First-principles data

Within HSE06 hybrid DFT, a vacant N site near the interface of SiO2 on both polar faces of Al0.25Ga0.75N (5.8 Å into the Al0.25Ga0.75N from interface 2, the N face, (000-1), of Al0.25Ga0.75N against SiO2, at a site bonded to 2 Al + 2 Ga) (remark: one site in one model) is found to have a net spin polarization N↑ − N↓ in charge state +3 of 0.00 μB and a minimum Ga–Ga distance across the vacancy (q = +3) of 3.81 angstrom.

The zirconium-zirconium pair (Zr_Hf–Zr_Hf) in monoclinic HfO2 (space group P21/c) (charge -1, spin 1/2, about C1 symmetry, nucleus: Hf with 7 O at 2.04 to 2.26 Å, 3.56 Å from the atom with the most spin) was studied in HSE06 hybrid DFT, where its spin-up minus spin-down electron count in the atom's Voronoi cell equals 0.010 electrons and its d-projected spin magnetization within the atom's PAW sphere equals 0.010 electrons.

An In atom (bonded to 5 O; 2.51 Å from the defect) at an O vacancy holding two H (charge 0; as two H on metals; the missing O was bonded to 1 In, 1 Ga and 2 Zn; nearest metals Ga at 1.6 Å, Zn at 1.9 Å, In at 2.5 Å, Zn at 2.7 Å and Zn at 3.4 Å) in amorphous In-Ga-Zn oxide (In:Ga:Zn = 4:2:3) was studied in HSE06 on r2SCAN geometries (remark: such values missed their lab check, which had only other elements; a learned potential made the glass), where its QCC C_Q for In-115 equals -169 MHz.

Within HSE06 hybrid DFT, gadolinium on the molybdenum site in 2H-MoSe2 (space group P63/mmc) is found to have a dNN(Gd–Se) at q = -3 of 2.71 angstrom and an off-centre displacement of the Gd atom at charge -3 of 0.01 angstrom.